- bis(1-dimethylamino-2-methyl-2-propoxo)tin adsorbed on hydroxylated α-Al2O3(0001), with 15.3 bridging OH per nm², molecular adsorbate, areal density 0.73 nm⁻²: r2SCAN+rVV10 (remark: partly dissociated, with a bond stretched by over 18%) deformation energy of the surface 0.51 eV, deformation energy of the adsorbate 1.54 eV, interaction energy of the deformed adsorbate and surface -3.39 eV, nonlocal dispersion term of the adsorption energy -0.96 eV
- the reaction AlI* + H* → Al* + HI* on Al/Co-terminated CoAl(110): harmonic transition-state theory on RPBE//rev-vdW-DF2 (remark: no saddle, and the path may rise further) log10 of the forward rate constant in s⁻¹ (200 °C, per site at unit coverages) -12.0, log10 of the forward rate constant in s⁻¹ (300 °C, per site at unit coverages) -7.5, log10 of the forward rate constant in s⁻¹ (400 °C, per site at unit coverages) -4.3
- gaseous Zr, name: zirconium atom: ωB97M-V//ωB97X-D3(BJ) (remark: not checked against measurements; an atom's spin-orbit lowering may be too small) adiabatic electron affinity 0.29 eV
- a shorted capacitor of tetragonal (P4mm) KNbO3 (001) between Pd(001) electrodes, 17 cation planes thick, ending in KO, fcc Pd strained to fit the film, abrupt single-domain model, planes counted from the interface that the polarization points away from: r2SCAN+rVV10 (remark: not checked against measurements) mean cation Bader charge in cation plane 1 0.79 e, mean cation Bader charge in cation plane 2 2.84 e, mean cation Bader charge in cation plane 3 0.83 e, mean cation Bader charge in cation plane 4 2.86 e, mean cation Bader charge in cation plane 5 0.83 e, mean cation Bader charge in cation plane 6 2.86 e
- a rearranged form of bare β-Ga2O3(010), after replacing 0.7 O per nm² by 2 Br each, 1.37 nm² cell: HSE06//r2SCAN+rVV10 (remark: a rebuilt layer, which a real surface needn't reach) highest occupied level of the slab's upper half (relative to vacuum) -7.53 eV, lowest unoccupied level of the slab's upper half (relative to vacuum) -4.21 eV
- cyclo[C(CH₂CH₃)CH₂CH₂CH₂CH₂CH]* → cyclo[C(CH₂CH₃)CH₂CH₂CH₂CHCH]* + H* on Ru(10-11): rev-vdW-DF2 (remark: not checked against measurements) reaction energy (each species adsorbed separately) -0.71 eV
- glassy InGaZnO₄, O atom (bonded to 1 In, 1 Ga and 2 Zn; 3.28 Å from the defect) at an O vacancy (charge +2; the missing O was bonded to 1 Ga and 2 Zn; nearest metals Zn at 2.6 Å, Zn at 2.8 Å, Zn at 2.9 Å, Ga at 2.9 Å and Ga at 3.5 Å): r²SCAN (remark: such values missed their lab check; a learned potential made the glass) quadrupole coupling C_Q of ¹⁷O 0.99 MHz, field-gradient asymmetry η 0.66
- (2×1) Si(100) with H on every dimer atom, one each, etch step (*Ge)2(*GeH)SiF + HF(g) → (*Ge)2SiF2 + *GeH2 (HF breaking the Si-Ge dimer bond; Ge in place of three of the site's Si neighbours), in-plane supercell area: 1.18 nm2: rev-vdW-DF2//r2SCAN+rVV10 (remark: not checked against measurements) adsorption energy before reaction (negative if bound) -0.27 eV, reaction energy (from the separated reactants to the product) -1.28 eV